Computed values

HSE12 run on Ag3Te2(0 0 1) surface (space group P-42_1m, no. 113), d_slab = 20.5 Å finished: work function φ = 5.5 eV
DFT-r2SCAN run on Cu2MnGaSe4 (space group I-42m, no. 121) finished: lattice constant a = 5.625 angstrom, lattice parameter c = 11.17 angstrom
DFT (LDA) run on PuRh3(1 1 1) surface (space group Pm-3m, no. 221), d_slab = 6.8 Å finished: density of states within about 0.2 eV of the Fermi energy = 4.035 states/eV per atom
DFT-HSE06 run on Cs2Rb2Ag2PAs (space group Pm, no. 6) finished: volume = 35 Å³ per atom
r²SCAN+rVV10 run on SrTiP2O8 (space group C2/c, no. 15), Cl-for-O substitution (ClO) (site 4 of 4), 6.25% Cl doping finished: total magnetization of the cell = 1 μ_B, maximum local spin moment = 0.616 μ_B
DFT-r2SCAN run on Si8Ge5Sn3 (space group Cm, no. 8), Co-for-Si substitution (CoSi) (site 7 of 8), 1/16 substitution finished: lattice constant a = 17.65 angstrom, lattice parameter b = 3.945 angstrom, lattice parameter c = 13.35 angstrom, mean distance between the dopant and its 4 nearest neighbours = 2.373 angstrom, change in average atomic volume = -1.540 %
DFT-PBEsol run on Co4Pt5Cu (space group P4/mmm), (110) surface, 7.6 Å film finished: work function φ = 5.2 eV
DFT-HSE06 run on NaBiF6 (space group R-3, no. 148), neutral F self-interstitial (F_i), periodic cell with 32 atoms finished: calculated width of the largest electronic gap close to E_F = 4.114 eV, calculated energy gap between occupied and unoccupied states = 4.114 eV, total magnetization of the cell = 1 μ_B, maximum local spin moment = 0.565 μ_B
DFT (LDA) run on Ti3Ni4 (space group R-3, no. 148), Na-for-Ni substitution (NaNi) (14-fold site), 1/16 substitution finished: density of states within about 0.4 eV of the Fermi energy = 1.033 states/eV per atom
WC run on AlBSb2 (space group I-42d, no. 122) (remark: doubtful: it includes the strain energy of another functional's geometry) finished: mixing energy relative to AlSb and BSb in the P42/mnm structure = 179.9 meV atom⁻¹
PET-OMAD-S (machine-learned potential) run on RbGaSbH(11-20) surface (space group P3m1, no. 156), d_slab = 4.4 Å finished: E_surf = 0.4 J/m²
DFT-PBEsol run on Hf2TiVTa4Ge4 (space group Amm2, no. 38) finished: density of states within about 0.4 eV of the Fermi energy = 0.555 states/eV per atom, highest Gamma-point phonon wavenumber of the calculated cell = 274.2 1/cm
mBEEF run on SrAu2Ga (space group P63/mmc), Pt substituting for Au, 1 in 16 (remark: doubtful: it includes the strain energy of another functional's geometry) finished: energy of substitution = -0.4 eV
DFT-PBEsol run on IrCuIn4 (space group Fmmm), Ni substituting for Cu, 1 in 4 finished: energy of substitution = -0.3 eV
MACE-MPA-0 (machine-learned potential) run on ScPt3Ga3 (space group R-3, no. 148) finished: lowest zone-center optical phonon frequency (negative if imaginary) = 58.83 1/cm
GAM run on SnPt2O6, nanosheet finished: electron affinity = 5.2 eV
SOGGA run on Mg3La4Sc, (110)-cut slab, thickness ≈ 11 Å finished: density of states within about 0.2 eV of the Fermi energy = 1.348 states/eV per atom
DFT-r2SCAN run on V2GeO6 (space group C2/m, no. 12) finished: shortest interatomic distance = 1.887 angstrom
DFT-r2SCAN run on hexagonal ZrO, Ag-for-Zr substitution (AgZr) (6-fold site), 1/18 substitution finished: lattice constant a = 5.319 angstrom, lattice parameter c = 3.180 angstrom, mean distance between the dopant and its 6 nearest neighbours = 2.399 angstrom, change in average atomic volume = 0.908 %
DFT-r2SCAN run on Ti6C3SO (space group C2, no. 5) finished: volume = 12 Å³ per atom
BEEF-vdW run on V2CuPtPd12 (space group I4/mmm, no. 139) finished: calculated band gap = 0.0 eV
BLYP run on Cs2LiAlCl6 (space group P-3m1, no. 164), Sn-for-Al substitution (SnAl), 25% Sn doping finished: total magnetization of the cell = 1 μ_B, maximum local spin moment = 0.295 μ_B
DFT-r2SCAN run on Y3Rh (space group Pnma, no. 62) finished: formation energy = -0.5 eV/atom
DFT-HSE06 run on CaCuP2 (space group Cmcm), (100) surface, 10.2 Å film finished: calculated band gap = 0.0 eV